{"formula": "monoclinic hafnium(IV) oxide", "sg": "P2₁/c", "case": "nearest-neighbor V_Hf–Ti_Hf pair", "xc": "HSE06", "remark": "the host may rearrange around Ti_Hf–v_Hf(0); Ti_Hf–v_Hf can rearrange into a lower defect; the host may rearrange around v_Hf(0)", "Eb (Ti_Hf× + V_Hf× -> (Ti_Hf–V_Hf)×, isolated defects minus complex) [eV]": 0.43}
{"formula": "HfZrO4", "sg": "Pc", "case": "Al on Zr's site next to Sr on Hf's site, an ordered alloy", "xc": "HSE06", "Eb (Al_Zr′ + Sr_Hf′′ -> (Al_Zr–Sr_Hf)′′′, isolated defects minus complex) [eV]": -0.03}
{"formula": "monoclinic zirconium(IV) oxide", "sg": "P2₁/c", "case": "nearest-neighbor N_O–Hf_Zr pair", "xc": "HSE06", "Eb (Hf_Zr× + N_O•••• -> (Hf_Zr–N_O)••••, isolated defects minus complex) [eV]": 0.01, "Eb (Hf_Zr× + N_O•• -> (Hf_Zr–N_O)••, isolated defects minus complex) [eV]": 0.04, "Eb (Hf_Zr× + N_O′ -> (Hf_Zr–N_O)′, isolated defects minus complex) [eV]": 0.00}
{"formula": "alpha-quartz SiO2", "sg": "P3221", "case": "C on O's site next to interstitial K", "xc": "PBE0", "Eb (C_O× + Kᵢ• -> (C_O–Kᵢ)•, isolated defects minus complex) [eV]": 0.22, "Eb (C_O′ + Kᵢ• -> (C_O–Kᵢ)×, isolated defects minus complex) [eV]": 1.92, "Eb (C_O′′ + Kᵢ• -> (C_O–Kᵢ)′, isolated defects minus complex) [eV]": 3.41}
{"formula": "corundum (aluminum(III) oxide)", "case": "nearest-neighbor V_O–Ga_Al pair", "xc": "PBE0", "Eb (Ga_Al× + V_O•• -> (Ga_Al–V_O)••, isolated defects minus complex) [eV]": 0.23, "Eb (Ga_Al× + V_O× -> (Ga_Al–V_O)×, isolated defects minus complex) [eV]": 1.29, "Eb (Ga_Al′ + V_O× -> (Ga_Al–V_O)′, isolated defects minus complex) [eV]": 1.92}
{"formula": "wurtzite gallium mononitride", "sg": "P6₃mc", "case": "nearest-neighbor V_Ga–Zn_Ga pair", "xc": "HSE06", "remark": "Zn_Ga–v_Ga(0) can rearrange into a lower defect; the host may rearrange around Zn_Ga–v_Ga(0); Zn_Ga–v_Ga can rearrange into a lower defect", "Eb (neutral pair from neutral constituents, isolated defects minus complex) [eV]": 1.22}
{"formula": "β-Ga2O3", "sg": "C2/m", "case": "Zn on Ga's site next to a vacancy of O", "xc": "r2SCAN", "Eb (Zn_Ga′ + V_O•• -> (Zn_Ga–V_O)•, isolated defects minus complex) [eV]": 1.37, "Eb (Zn_Ga′ + V_O× -> (Zn_Ga–V_O)′, isolated defects minus complex) [eV]": 0.52}